First-principles data

At the rev-vdW-DF2 level, CH$_{3}$C(CH)CH adsorbed on Al$_{3}$Sc(111) exposing both Al and Sc atoms shows a shortest bond from adsorbate C to surface Al of 2.03 Å, a shortest bond from adsorbate C to surface Sc of 2.35 Å, a C-H bond length within the adsorbate of 1.10 Å and a longest C-C bond length within the adsorbate of 1.51 Å.

At the r2SCAN meta-GGA level, an extra copper atom in fluorosilicate glass (SiOF) with F content of 7% (charge state q = -1, lowest-energy site per supercell, averaged over supercells) (remark: the glass is a bond-switching model) shows a Bader charge of Cu of 0.18 e and a net spin moment of 0 μB.

According to r2SCAN+rVV10, a free-standing (010) film of 6 cation layers cut from polar orthorhombic (Pca21) ZrO2 (polar axis c, in-plane lattice relaxed, with areas as cut, bare) (remark: not checked against measurements) has an effective coordination number in cation layer 1 (counted from the surface, mean of both faces) of 5.4, an effective coordination number in cation layer 2 (counted from the surface, mean of both faces) of 6.8 and an effective coordination number in cation layer 3 (counted from the surface, mean of both faces) of 6.8.

According to PBE0-D3(BJ)//ωB97X-D3(BJ), the gas-phase ligand exchange Ru(acac)2(CO)2 + Si2H6 → RuH(acac)(CO)2 + CH3C(O)CHC(CH3)OSiH2SiH3 (acac: acetylacetonate) (remark: not checked against measurements; part of the path wasn't followed, so the barrier may be higher) has an activation enthalpy at 298 K (from separated reactants, singlet path) of 98.4 kJ/mol.